Calculated properties

Crystal & Symmetry & Case & Functional & Remark & Result \\
\hline
Co2PtNi3 & Amm2, no. 38 & - & DFT (PBEsol) & - & average DOS within approximately ±0.4 eV of the Fermi level 1.225 states/eV per atom; spin polarisation of the electronic states near the Fermi level -64.79 %; largest atomic spin magnetic moment 1.789 μ_B \\
PtMg3 & Pm-3m & - & r2SCAN meta-GGA & - & average DOS within approximately ±0.4 eV of the Fermi level 0.324 states/eV per atom \\
Hf3Ti3Au2 & Pmma, no. 51 & SL with (m, n) = (2, 2) & MGGAC & - & average DOS within approximately ±0.4 eV of the Fermi level 0.865 states/eV per atom \\
Pt3Au & Pm-3m, no. 221 & - & vdW-DF-cx & doubtful & average DOS within approximately ±0.4 eV of the Fermi level 1.135 states/eV per atom \\